First-principles data

Sc2Fe2RuAl in Cmcm, (101) surface / DFT (r2SCAN) / surface energy 1.92 J/m^2
RuSeS in P213, (100) slab / DFT (r2SCAN) / surface energy 1.13 J/m^2
NiRuSbTe3 in P21, (001) slab / DFT (r2SCAN) / surface energy 0.49 J/m^2
magnesium cadmium antimonide Mg2CdSb2 in Ibca, (101) slab / DFT (r2SCAN) / surface energy 0.47 J/m^2
aluminium antimonate (AlSbO4) in I41md, (110) slab / DFT (r2SCAN) / surface energy 1.49 J/m^2
Hf23TiO24N16 in Pmm2, (101) slab / DFT (r2SCAN) / surface energy 1.37 J/m^2
GeTe3 in Pmm2, (120) slab / r2SCAN+rVV10 / surface energy 0.30 J/m^2
intermetallic Fe2NiPt2Al in P2/m, (001) slab / DFT (r2SCAN) / surface energy 1.60 J/m^2
zirconium tantalum nitride Zr3TaN4 in R-3m, (01-18) slab / DFT (r2SCAN) / surface energy 1.46 J/m^2
W3TeS5 in P31m, (10-10) surface / DFT (r2SCAN) / surface energy 1.64 J/m^2
titanium nitride Ti4N3 in Cmmm, (100) slab / DFT (r2SCAN) / surface energy 1.86 J/m^2
Cd3ZnTe4 in Pmn21, (210) surface / r2SCAN+rVV10 / surface energy 0.34 J/m^2
silver bismuth sulfide Ag47BiS24 in Amm2, (102) slab / DFT (r2SCAN) / surface energy 0.36 J/m^2
La4Cu4O4SeS3 in P4mm, (110) surface / DFT (r2SCAN) (remark: perhaps lowered by a distortion) / surface energy 1.21 J/m^2
barium palladium nitride Ba9Pd6N2 in R-3, (3-1-21) slab / DFT (r2SCAN) / surface energy 0.48 J/m^2
Cd3ZnTe2Se2 in Pmn21, (210) slab / r2SCAN+rVV10 / surface energy 0.36 J/m^2
tantalum tungsten silicide Ta7WSi16 in I4/mmm, (001) slab / DFT (r2SCAN) / surface energy 2.03 J/m^2
MgSnGeO4 in Pnma, (100) surface / DFT (PBEsol) / surface energy 0.02 J/m^2
YFe3Si2 in P6/mmm, (11-21) surface / DFT (r2SCAN) / surface energy 1.93 J/m^2
InVO4 in Cmcm, (010) surface / r2SCAN+rVV10 / surface energy 1.01 J/m^2
lanthanum protactinium oxide LaPaO4 in I41/amd, (112) slab / DFT (PBEsol) / surface energy 0.72 J/m^2
La2TiVO6 in P21/c, (11-2) surface / DFT (r2SCAN) / surface energy 1.30 J/m^2
TiGe23N32 in R-3m, (02-21) slab / DFT (r2SCAN) / surface energy 2.50 J/m^2
intermetallic Sc5Hf2Ta3Os10 in I4/mmm, (100) slab / DFT (r2SCAN) / surface energy 2.85 J/m^2
lanthanum indium germanide La2InGe2 in P4/mbm, (221) slab / r2SCAN+rVV10 / surface energy 1.07 J/m^2
intermetallic TaCo4Ga3 in Pmmn, (010) slab / DFT (r2SCAN) / surface energy 1.98 J/m^2
Sc2TeS in R3m, (01-18) slab / r2SCAN+rVV10 / surface energy 1.02 J/m^2
intermetallic Ca3Pd15Ag2 in Cmmm, (021) slab / DFT (r2SCAN) / surface energy 1.19 J/m^2
stannic sulfide (SnS2) in Pnma, (210) slab / r2SCAN+rVV10 (remark: perhaps lowered by a distortion) / surface energy 0.41 J/m^2
ScAu2 in I4/mmm, (211) surface / DFT (r2SCAN) / surface energy 1.49 J/m^2
Ti4Nb2SnB10S2 in P-6m2, (0001) slab / DFT (r2SCAN) / surface energy 0.23 J/m^2
Co4Ge in R-3m, (01-15) surface / DFT (r2SCAN) / surface energy 1.76 J/m^2